Computed values

GGA-PBE run on BeCaGe in P4/nmm finished: shear modulus = 43 GPa, modulus of elasticity = 104 GPa
GGA-PBE run on Ba2Bi2Hg in Ibam finished: volumetric mass density = 7.25 g/cm^3, E_compound − E_competing phases = -1 meV atom⁻¹, cohesive energy per atom = 2.54 eV atom⁻¹, electronic density of states at the Fermi level N(E_F) = 0.154 per eV per atom
r²SCAN run on Ag2O6TcU in R-3 finished: volumetric mass density = 8.41 g/cm^3, E_compound − E_competing phases = 70 meV atom⁻¹, cohesive energy per atom = 5.30 eV atom⁻¹
GGA-PBE run on Cl4MnRb in R-3 finished: volumetric mass density = 2.62 g/cm^3, E_compound − E_competing phases = 13 meV atom⁻¹, cohesive energy per atom = 3.11 eV atom⁻¹
r²SCAN run on H2O9Sr7V2 in Immm finished: formation energy from the elements = -2.63 eV atom⁻¹
r²SCAN run on full-Heusler GdPd2Sn finished: volumetric mass density = 10.35 g/cm^3, E_compound − E_competing phases = 36 meV atom⁻¹, cohesive energy per atom = 4.70 eV atom⁻¹, electronic density of states at the Fermi level N(E_F) = 0.51 per eV per atom
r²SCAN run on Na2Ti3Cl8 in R-3m finished: magnetization M = 0.00 μ_B/atom
r2SCAN+rVV10 run on C2Li2MgO6 in P-1 finished: volumetric mass density = 2.60 g/cm^3, E_compound − E_competing phases = 13 meV atom⁻¹, cohesive energy per atom = 5.55 eV atom⁻¹